Computed values

Compound & Space group & System & Method & Remark & Result & measured \\
\hline
trigonal LaMgNi$_2$Si$_2$(10$\bar{1}$2) slab & P$\bar{3}$m1, No. 164 & - & RPBE & - & RPBE adsorption energy of O -1.59 eV; RPBE adsorption energy of OH -0.94 eV; O adsorption energy minus OH adsorption energy (RPBE) -0.65 eV & - \\
tetragonal Zr$_4$In$_2$N & I4$_1$/amd, No. 141 & - & r2SCAN & - & net magnetization 0.00 Bohr magnetons per atom & - \\
monoclinic Ti$_2$TaC$_2$ & C2/c, No. 15 & interstitial iron atom (Fe$_{i}$) & r2SCAN & - & binding energy of a single interstitial Fe atom -2.92 eV; lattice volume expansion due to a single iron interstitial 10.5 Å3; difference in total cell magnetic moment (with minus without one interstitial Fe atom) 0.00 μB & - \\
orthorhombic NdCrO$_3$ & Pnma, No. 62 & - & r²SCAN+U+rVV10 & - & mass density 7.09 g/cm³; energy above the lowest-energy combination of other phases -132 meV/atom & density = 7.088 g/cm³ (perovskite, from unit-cell volume) \\
orthorhombic Nd$_3$SbO$_7$(201) slab & Cmcm, No. 63 & - & r2SCAN & - & surface energy per unit area 1.44 J m⁻² & - \\
trigonal Ba$_{12}$La$_8$Ti$_7$SnNb$_8$O$_{60}$ & P3m1, No. 156 & - & r2SCAN & - & volume 13.5 A^3/atom & - \\
orthorhombic LiTl$_2$NbS$_4$ & Fddd, No. 70 & - & r²SCAN+rVV10 & - & mass density 4.99 g/cm³; energy above the lowest-energy combination of other phases 47 meV/atom; cohesive energy 4.10 eV per atom & - \\
inverse spinel NiFe$_2$O$_4$(013) slab & Imma, No. 74 & - & r²SCAN+U+rVV10 & may be polar & surface energy per unit area 1.92 J m⁻² & - \\